C diffusion along the Σ = 5 symmetrical [001] tilt boundary on the (210) plane in body-centred cubic Nb by RPBE (remark: the same calculation in r2SCAN missed its lab check) -> energy of the substitutional C above the most stable state of C there 1.17 eV, energy of the interstitial C above the most stable state of C there 0.00 eV